DFT results

SnAl2I8 (space group C2/m) by HSE06 => computed E_gap 3.27 eV
Er2TeS2 (space group Immm) by HSE06 (remark: 4f levels left out) => computed E_gap 2.47 eV
Mo8IrSc15O48 (space group Fmm2) by HSE06 => computed E_gap 1.80 eV
Ir2MgY2 (space group Immm) by r²SCAN => computed E_gap 0.00 eV
Pb2SiSe4 (space group P21/c) by HSE06 => computed E_gap 2.42 eV
HfCdRbF7 (space group Cmcm) by HSE06 => computed E_gap 7.44 eV
SnScNaO4 (space group Pmc21) by DD-r²SCANH with spin-orbit coupling => computed E_gap 5.83 eV
ordered ZnSn0.5Si0.5P2 (space group I-4) by an optimally tuned hybrid with spin-orbit coupling => computed E_gap 1.97 eV
Ag5Sn2 (space group C2/c) by r²SCAN => computed E_gap 0.00 eV
Bi3Y12AsO28 (space group C2/m) by r²SCANh => computed E_gap 2.98 eV
ZrSc4N4 (space group R-3m) by HSE06 => computed E_gap 0.00 eV
SnAu2HgSeS3 (space group Cm) by HSE06 => computed E_gap 0.91 eV